Compound & Space group & System & Functional & Remark & Substitutional energy [eV] \\
\hline
Pt2In3 & P-3m1 & Y substituting for In (11-fold site), 1 in 18 & HSE06 hybrid DFT & doubtful: it includes the strain energy of another functional's geometry & -1.3 \\
Sr5Pd2In & Fmmm & La substituting for Sr (3-fold site), 1 in 20 & PET-OMAD-S (machine-learned potential) & - & 0.0 \\
TaLa₂KO₆ & R3, No. 146 & Mo(Ta) center, substitution level 1/4 & optB88-vdW & doubtful: it includes the strain energy of another functional's geometry & 4.1 \\
Cu5SnAs & P4/mmm & Pb substituting for As, 1 in 4 & r2SCAN+SOC & doubtful: it includes the strain energy of another functional's geometry & 1.3 \\
TaLaBa₂O₆ & R3̄, No. 148 & Pt(Ta) center, substitution level 1/4 & DFT-LDA & doubtful: it includes the strain energy of another functional's geometry & 8.9 \\
monoclinic BiBaO₃ & C2/m, No. 12 & Ti(Bi) center (site 2 of 2), substitution level 1/6 & r2SCAN meta-GGA & - & -6.3 \\
GaNi₅Se₈ & I4̄m2, No. 119 & P(Se) center (next to 1 Ga and 3 Ni), substitution level 1/16 & r2SCAN+rVV10 & doubtful: it includes the strain energy of another functional's geometry & 0.3 \\
Fe3Co3Ni & P1 & Ga substituting for Co (next to 4 Co, 6 Fe and 4 Ni), 1 in 12 & AM05 & doubtful: it includes the strain energy of another functional's geometry & -0.7 \\